DFT results

Task: estimate the PBEsol+DMFT result for tetragonal V₃S₂ [No. 139] (under 6 GPa).
Answer: largest persistent d-electron local moment in the paramagnet 0.160 μB, largest instantaneous d-shell moment m_inst 1.828 μB and quasiparticle mass renormalization 1.252

Q: What does MACE-MPA-0+D3(BJ) (machine-learned potential) give for tetragonal Bi₂OS₂ [No. 129] ((110) biaxial strain, ε = +3%)?
A: The total energy per atom referenced to zero strain is 17.07 meV/atom and the mean in-plane stress (negative in compression) is 3.919 GPa.

Q: What does LDA give for orthorhombic GaAl₂As₃ [No. 71]?
A: The N(E) within ~0.2 eV of E_F is 0.470 states/eV per atom, the Hill-averaged shear modulus G_H is 30.86 GPa, the Hill-averaged Young's modulus is 82.93 GPa, the Poisson's ratio ν_H in the Hill approximation is 0.344, the aggregate compressional wave velocity V_P is 4.917 km s⁻¹ and the transverse acoustic velocity v_T in polycrystalline form is 2.399 km s⁻¹.

Q: What does vdW-DF-cx give for trigonal TaZrC [No. 157]?
A: The N(E) within ~0.2 eV of E_F is 0.691 states/eV per atom.